Computed values

In1 N4 Sc2 Y1 (space group I4/mmm, no. 139), [100] axis strained by +2.25%, remaining dimensions unchanged
functional: PET-MAD-S 1.6 (machine-learned potential)
remark: without LO-TO splitting
highest zone-center phonon frequency: 535 cm⁻¹

cristobalite-type BAsO$_{4}$, [110] axis strained by +3%, remaining dimensions unchanged
functional: DFT-PBE
remark: without LO-TO splitting
highest zone-center phonon frequency: 925 cm⁻¹